DFT results

With r²SCAN, we obtain for CsCaIBr2 (P4/mmm) a mass per unit volume of 3.759 g/cm³, an average distance from each atom to its closest neighbor of 3.145 angstrom, a unit-cell parameter a of 5.719 angstrom, a c-axis length of 6.208 angstrom and an average Ca-site bond length (6 nearest neighbors) of 2.941 angstrom.
With GGA-PBEsol, we obtain for LuWAs3 (R-3c) a mass per unit volume of 9.359 g/cm³, an average distance from each atom to its closest neighbor of 2.560 angstrom, a unit-cell parameter a of 7.168 angstrom, a c-axis length of 13.96 angstrom and an average Lu-site bond length (11 nearest neighbors) of 3.150 angstrom.
With PBE+D3(BJ), we obtain for TiPtS2Se2 (Pm) a mass per unit volume of 6.628 g/cm³, an average distance from each atom to its closest neighbor of 2.405 angstrom, a unit-cell parameter a of 5.642 angstrom, a b of 3.538 angstrom, a c-axis length of 5.837 angstrom and a conventional-cell β of 91.13 °.
Calculations on T1-phase sodium niobate (Cmcm) with r²SCAN yield a mass per unit volume of 4.629 g/cm³, an average distance from each atom to its closest neighbor of 2.073 angstrom, a unit-cell parameter a of 7.714 angstrom, a b of 7.802 angstrom, a c-axis length of 7.815 angstrom and a minimum distance from Nb to any other atom of 1.981 angstrom. Experiment gives NaNbO3 (orthorhombic, Pbcm) a density of 4.55 g/cm³.
With r²SCAN, we obtain for Ag2CuAl (Cm) (Cm ordering, 50% unlike pairs) a mass per unit volume of 8.368 g/cm³, an average distance from each atom to its closest neighbor of 2.623 angstrom, a unit-cell parameter a of 9.127 angstrom, a b of 5.819 angstrom, a c-axis length of 9.683 angstrom and a conventional-cell β of 109.0 °.
With GGA-PBE, we obtain for NiCoB (Fmmm) a mass per unit volume of 8.150 g/cm³, an average distance from each atom to its closest neighbor of 2.125 angstrom, a unit-cell parameter a of 4.215 angstrom, a b of 7.020 angstrom, a c-axis length of 7.075 angstrom and an average Ni-site bond length (15 nearest neighbors) of 2.464 angstrom.
Calculations on Cs3FeF6 (Fm-3m) with GGA-PBE yield a mass per unit volume of 4.227 g/cm³, an average distance from each atom to its closest neighbor of 2.352 angstrom, a unit-cell parameter a of 9.631 angstrom and an average Fe-site bond length (6 nearest neighbors) of 1.973 angstrom.
With GGA-PBEsol, we obtain for CoNiSn8 (C222) a mass per unit volume of 8.086 g/cm³, an average distance from each atom to its closest neighbor of 2.667 angstrom, a unit-cell parameter a of 6.242 angstrom, a b of 11.49 angstrom, a c-axis length of 6.112 angstrom and an average Ni-site bond length (8 nearest neighbors) of 2.695 angstrom.
With GGA-PBEsol, we obtain for niobium phosphide (I41md) a mass per unit volume of 6.622 g/cm³, an average distance from each atom to its closest neighbor of 2.517 angstrom, a unit-cell parameter a of 3.319 angstrom, a c-axis length of 11.28 angstrom and an average Nb-site bond length (6 nearest neighbors) of 2.521 angstrom. In the lab, it shows a density of 6.5 g/cm³ (tetragonal, 298 K) and a = 3.33, c = 11.38 Å (NbAs type).
With GGA-PBE, we obtain for TaNbP2 (Pmm2) a mass per unit volume of 8.729 g/cm³, an average distance from each atom to its closest neighbor of 2.542 angstrom, a unit-cell parameter a of 3.325 angstrom, a b of 3.336 angstrom, a c-axis length of 5.759 angstrom and an average P-site bond length (6 nearest neighbors) of 2.543 angstrom.
With LDA, we obtain for Sc7InN8 (Cmmm) a mass per unit volume of 5.067 g/cm³, an average distance from each atom to its closest neighbor of 2.203 angstrom, a unit-cell parameter a of 6.290 angstrom, a b of 17.87 angstrom, a c-axis length of 3.157 angstrom and an average In-site bond length (6 nearest neighbors) of 2.284 angstrom.
With GGA-PBEsol, we obtain for InAlN2 (P3m1) a mass per unit volume of 5.460 g/cm³, an average distance from each atom to its closest neighbor of 1.982 angstrom, a unit-cell parameter a of 3.319 angstrom, a c-axis length of 21.66 angstrom and an average Al-site bond length (4 nearest neighbors) of 1.962 angstrom.
Calculations on Sn2S3Se (P3m1) with PBE+D3(BJ) yield a mass per unit volume of 5.119 g/cm³, an average distance from each atom to its closest neighbor of 2.666 angstrom, a unit-cell parameter a of 3.658 angstrom, a c-axis length of 11.55 angstrom and an average Sn-site bond length (6 nearest neighbors) of 2.677 angstrom.
With rev-vdW-DF2, we obtain for CuAsH4 (Cmmm) a mass per unit volume of 4.398 g/cm³, an average distance from each atom to its closest neighbor of 1.833 angstrom, a unit-cell parameter a of 6.029 angstrom, a b of 6.062 angstrom, a c-axis length of 2.944 angstrom and an average As-site bond length (2 nearest neighbors) of 1.893 angstrom.
With GGA-PBE, we obtain for Cs2PtAuH6 (Fm-3m) a mass per unit volume of 6.486 g/cm³, an average distance from each atom to its closest neighbor of 2.077 angstrom, a unit-cell parameter a of 8.793 angstrom and a first-shell ⟨d⟩ at the H site of 1.678 angstrom.
Calculations on VZr2N3 (P-3m1) with GGA-PBE (remark: doubtful) yield a mass per unit volume of 6.935 g/cm³, an average distance from each atom to its closest neighbor of 2.202 angstrom, a unit-cell parameter a of 3.169 angstrom, a c-axis length of 7.583 angstrom and an average V-site bond length (6 nearest neighbors) of 2.149 angstrom.